crystal & symmetry & system & functional & remark & result \\
\hline
gas-phase dissociation Nb(O)Me2 → Nb(O)Me + CH3 & - & - & ωB97M-V//ωB97X-D3(BJ) & not checked against measurements & bond dissociation energy at 0 K 3.01 eV \\
thermal ALD of Ru on Ru(0001) from RuH2(PF3)4, then O3, then H2 & - & doses: 10 Pa for 2 s then 100 Pa for 10 s then 100 Pa for 10 s, with 5 s purges & a mean-field microkinetic model on r2SCAN+rVV10//rev-vdW-DF2 (worse than guessing on published processes) & this model missed its lab check; unlimited, CVD-like growth from an endless supply of gas; the precursor alone deposits more if its residues can form a compound & net Ru growth per cycle (300 °C) 0.30 atoms/nm²; net Ru growth per cycle (400 °C) 0.45 atoms/nm² \\
aqueous conversion of [Ni(C6H6O7)(H2O)3] (octahedral, triplet, ligand bound by 1 alcohol OH and 2 carboxyl O, protonated at carboxyl O and coordinated alcohol O) to [Ni(C6H6O7)(H2O)4] (octahedral, triplet, ligand bound by 1 alcohol OH and 1 carboxyl O, protonated at carboxyl O and coordinated alcohol O) & - & balanced by liquid water; ligand, in any protonation state: citrate & ωB97M-V/SMD//B3LYP-D4 with no outer waters & not checked against measurements & standard Gibbs energy change at 25 °C 19.8 kJ/mol \\
low-density amorphous InGaZnO4 (4.75 g/cm³) & - & O atom (neighbours Ga at 1.81 Å (which has 4 O), In at 2.09 Å (5 O), Zn at 2.18 Å (5 O), In at 2.41 Å (5 O)), sample 8, generated by quenching, no defect introduced & HSE06 ΔSCF on r2SCAN geometries & not checked against measurements; a learned potential made the glass & core-level O 1s binding-energy shift (relative to its element's mean in the defect-free film) -0.07 eV \\
the reaction Co(CO)* → Co* + CO* on Co/Si-terminated CoSi(100) precovered with 9.4 SiCl per nm² & - & 1.17 nm² cell & RPBE//rev-vdW-DF2 & this method puts whole depositions too far uphill; the layer rearranges into a higher form than its reference, and a lower one may exist & reaction energy (each species adsorbed separately) 0.33 eV \\
OsAl & Pm-3m & Cl trapped at a vacancy of Al & PBEsol on rescaled r2SCAN geometries & not checked against measurements; the lone vacancy reconstructs, with one Os atom moved from its own site to a site of Al & log10 of the vacancies per host atom needed to trap half of the Cl (100 °C) -61.6; log10 of the vacancies per host atom needed to trap half of the Cl (400 °C) -34.4; log10 of the vacancies per host atom needed to trap half of the Cl (800 °C) -21.9 \\
N_O defect in amorphous In2O3 & - & site: O, original bonds: O–In 2.02 Å, O–In 2.10 Å, O–In 2.16 Å & HSE06 (relaxed in HSE06) & a learned potential made the glass; not checked against measurements, and a related check on crystals missed; the RPA puts such levels lower in energy; one site in one model & transition level below conduction band (+1/-1) 0.21 eV \\
the first intermediate in the aqueous cleavage of the Zr-N bond of Zr(OH)3-NHZr(OH)3 (a cluster model of the oxidised surface of a nitride of Zr) by HF2⁻ & - & 3 further explicit waters, etchant at 1 mol/L, a path on which the metal first binds the new group; at this point: with the bond whole and a new group other than water on the metal & B3LYP-D4/C-PCM & - & Zr-N distance (bond to the leaving group) 2.309 Å; Zr-F distance (new bond) 2.012 Å; angle between the new bond and the bond to the leaving group 162 degrees \\